Computed values

Li$_{5}$Pd$_{4}$Zn$_{2}$Ga$_{7}$ intermetallic (space group No. 164); r2SCAN meta-GGA; formation energy -0.48 eV atom⁻¹
yttrium telluride (YTe) (space group No. 194); r2SCAN meta-GGA; formation energy -1.54 eV atom⁻¹
gold tin antimonide (Au$_{4}$SnSb$_{3}$) (space group No. 44); r2SCAN meta-GGA; formation energy -0.03 eV atom⁻¹
YRuGa$_{3}$ intermetallic (space group No. 221); r2SCAN, from the Fermi surface; ⟨ħω_p⟩ 3.45 eV
YGa$_{3}$ intermetallic (space group No. 221); r2SCAN meta-GGA; cell volume per atom 19.1 Å³ per atom
Cs2BiReO6 (space group R3m); HSE06 hybrid DFT; calculated band gap E$_{g}$ 3.20 eV
rock-salt SnTe (space group Fm-3m), (210) surface; r2SCAN+rVV10; surface formation energy 0.39 J/m2
Lu$_{4}$PdGa$_{12}$ intermetallic (space group No. 229); r2SCAN meta-GGA; formation energy -0.58 eV atom⁻¹